| compound | symmetry | system | theory | remark | result | expt. |
|---|---|---|---|---|---|---|
| hexagonal Al1 B4 Sc3 | P-6m2, no. 187 | spin-orbit: if heavy | r2SCAN meta-GGA | - | r2SCAN square-wire resistivity ρ (w = 8 nm, T = 300 K, any SOC correction included) 27.0 μΩ·cm | - |
| monoclinic B1 Cu1 S1 Se1 | Cc, no. 9 | - | rev-vdW-DF2 | - | cell volume per atom 16 Å³ per atom | - |
| CaCu3Zn2 | Cmmm | - | r2SCAN meta-GGA | - | bulk modulus 90 GPa | - |
| tetragonal Ge2 Mg1 Sc2 | P4/mbm, no. 127 | (310) facet | r2SCAN meta-GGA | - | surface energy σ 1.3 J m⁻² | - |
| tetragonal Al2 Au2 Ce1 | P4/nmm, no. 129 | - | r2SCAN meta-GGA | - | cell volume per atom 20 Å³ per atom | - |
| tetragonal Ag1 As1 Ga2 Se2 | I-4m2, no. 119 | - | HSE06 hybrid DFT | - | cell volume per atom 24 Å³ per atom | - |
| orthorhombic Cu2 Ga1 La2 | Immm, no. 71 | - | r2SCAN meta-GGA | - | rigidity modulus 19 GPa; elastic modulus (E) 51 GPa | - |
| orthorhombic Mo2C | - | - | r2SCAN meta-GGA | - | ΔHf -0.1 eV atom⁻¹ | formation enthalpy -52.3 kJ/mol (orthorhombic, 298 K) |
| Sc3GeN | P4/mbm | - | DFT (PBEsol) | - | bulk modulus 124 GPa | - |
| rhombohedral B2 Cr1 O6 Sc1 | R-3, no. 148 | - | r2SCAN meta-GGA | without LO-TO splitting | maximum zone-center phonon frequency (no LO-TO splitting) 1246 cm^-1 | - |
| Y3AsTe3 | P21/m | - | r2SCAN+rVV10 | - | theoretical density 5.50 g/cc; decomposition energy (negative if stable) 53 meV atom⁻¹; cohesive energy Ec 5.05 eV atom⁻¹; density of states at the Fermi level 0.075 per eV per atom | - |
| Tl3Sn2Bi4 | Cccm | - | r2SCAN+rVV10 | - | plasma frequency anisotropy ωp,mid/ωp,max along the principal axes 0.89; solar absorption efficiency of a flat surface 25 %; T_vis (daylight, 200 nm thick film) 0.00 %; −ε1/ε2 at 555 nm 0.59; reflectance at 555 nm 67 %; polarised reflectance contrast ΔR at 555 nm 18 points | - |
| cinnabar-type HgSe | - | (10-10) facet | r2SCAN+rVV10 | - | ionization potential (IP) 5.7 eV | HgSe (F-43m): ionisation energy 5.8 eV (photoelectric threshold) |
| KY(TeO3)2 | Pnma | - | r2SCAN meta-GGA | - | magnetization M 0.0 μB/atom | - |
| tetragonal O5 Sr3 Ti1 | I4/mcm, no. 140 | - | r2SCAN meta-GGA | - | magnetization M 0.0 μB/atom | - |
| Ba6Cd2Zn | Fmmm | - | r2SCAN meta-GGA | - | theoretical density 4.45 g/cc; decomposition energy (negative if stable) 3 meV atom⁻¹; cohesive energy Ec 1.98 eV atom⁻¹; density of states at the Fermi level 1.06 per eV per atom | - |